Simulation summary

At the r²SCAN level, the (131) orthorhombic Nb$_5$Ru surface in Cmmm, no. 65 (remark: on (131), next to Nb) shows a r2SCAN activation energy for dissociation of adsorbed N$_2$ of 0.69 eV and a final-state energy for N$_2$ dissociation onto adjacent sites (r2SCAN) of -4.00 eV.
According to r²SCAN, the (0001) rhombohedral Ca$_2$Mg$_2$Zn$_{15}$ surface in R-3m, no. 166 (remark: on the CaZn6 side of (0001), next to Ca and Zn) has a r2SCAN activation energy for dissociation of adsorbed N$_2$ of 1.94 eV, a r²SCAN barrier height E$_b$ for dissociative chemisorption of gaseous N$_2$ of 1.69 eV and a r2SCAN transition-state energy for N$_2$ dissociation of 1.694 eV.
At the r²SCAN level, the (112) tetragonal Mn$_3$Al surface in I4/mmm, no. 139 (remark: on (112), next to Mn) shows a r2SCAN activation energy for dissociation of adsorbed N$_2$ of 1.09 eV, a r²SCAN barrier height E$_b$ for dissociative chemisorption of gaseous N$_2$ of 0.66 eV and a r2SCAN transition-state energy for N$_2$ dissociation of 0.66 eV.
At the r²SCAN level, the (10-10) surface of BaPt5 in P6/mmm (remark: on (10−10), next to Ba and Pt) shows a r2SCAN activation energy for dissociation of adsorbed N$_2$ of 4.05 eV, a r²SCAN barrier height E$_b$ for dissociative chemisorption of gaseous N$_2$ of 3.06 eV, a final-state energy for N$_2$ dissociation onto adjacent sites (r2SCAN) of 2.02 eV and a r2SCAN transition-state energy for N$_2$ dissociation of 3.063 eV.
At the r²SCAN level, the (010) surface of Ca3Zn2Ga3 in Cmcm (remark: on (010), next to Ca and Ga) shows a r2SCAN activation energy for dissociation of adsorbed N$_2$ of 0.96 eV, a r²SCAN barrier height E$_b$ for dissociative chemisorption of gaseous N$_2$ of 0.76 eV, a final-state energy for N$_2$ dissociation onto adjacent sites (r2SCAN) of -1.66 eV and a r2SCAN transition-state energy for N$_2$ dissociation of 0.76 eV.
According to r²SCAN, the (0001) Zr$_2$InN MAX phase surface (remark: on the Zr side of (0001), next to Zr) has a r2SCAN activation energy for dissociation of adsorbed N$_2$ of 0.69 eV and a final-state energy for N$_2$ dissociation onto adjacent sites (r2SCAN) of -5.79 eV.
At the r²SCAN level, the (010) orthorhombic Th$_2$CoC surface in Cmcm, no. 63 (remark: on the Th side of (010), nearest to Co and Th) shows a r2SCAN activation energy for dissociation of adsorbed N$_2$ of 0.71 eV.
According to r²SCAN, the (0001) rhombohedral Ce$_2$Mg$_2$Zn$_{15}$ surface in R-3m, no. 166 (remark: on the CeZn3 side of (0001), next to Ce and Zn) has a r2SCAN activation energy for dissociation of adsorbed N$_2$ of 0.96 eV, a r²SCAN barrier height E$_b$ for dissociative chemisorption of gaseous N$_2$ of 0.37 eV, a final-state energy for N$_2$ dissociation onto adjacent sites (r2SCAN) of -0.75 eV and a r2SCAN transition-state energy for N$_2$ dissociation of 0.367 eV.
According to r²SCAN, the (0001) surface of Hf2Al3C4 in P63/mmc (remark: on the Al side of (0001), next to Al and C) has a r2SCAN activation energy for dissociation of adsorbed N$_2$ of 1.54 eV, a r²SCAN barrier height E$_b$ for dissociative chemisorption of gaseous N$_2$ of 1.30 eV and a r2SCAN transition-state energy for N$_2$ dissociation of 1.296 eV.
At the r²SCAN level, the (001) tetragonal Fe$_7$Al surface in I4/mmm, no. 139 (remark: on the Fe side of (001), next to Fe) shows a r2SCAN activation energy for dissociation of adsorbed N$_2$ of 1.25 eV, a r²SCAN barrier height E$_b$ for dissociative chemisorption of gaseous N$_2$ of 0.58 eV, a final-state energy for N$_2$ dissociation onto adjacent sites (r2SCAN) of -2.23 eV and a r2SCAN transition-state energy for N$_2$ dissociation of 0.578 eV.
At the r²SCAN level, the (110) cubic Co$_2$TaGa surface in Fm-3m, no. 225 (remark: on (110), next to Co and Ta) shows a r2SCAN activation energy for dissociation of adsorbed N$_2$ of 1.20 eV, a final-state energy for N$_2$ dissociation onto adjacent sites (r2SCAN) of -4.12 eV and a r2SCAN transition-state energy for N$_2$ dissociation of -0.388 eV.
At the r²SCAN level, the (001) orthorhombic Nb$_5$Os surface in Cmmm, no. 65 (remark: on the Nb side of (001), next to Nb) shows a r2SCAN activation energy for dissociation of adsorbed N$_2$ of 1.03 eV, a final-state energy for N$_2$ dissociation onto adjacent sites (r2SCAN) of -4.62 eV and a r2SCAN transition-state energy for N$_2$ dissociation of -1.701 eV.
At the r²SCAN level, the (100) orthorhombic Y$_2$Ge surface in Pnma, no. 62 (remark: on the second side of (100), next to Y) shows a r2SCAN activation energy for dissociation of adsorbed N$_2$ of 1.45 eV and a final-state energy for N$_2$ dissociation onto adjacent sites (r2SCAN) of -5.23 eV.
At the r²SCAN level, the (110) surface of Ta5W3 in P4/mmm (remark: on (110), next to Ta and W) shows a r2SCAN activation energy for dissociation of adsorbed N$_2$ of 0.93 eV and a final-state energy for N$_2$ dissociation onto adjacent sites (r2SCAN) of -4.34 eV.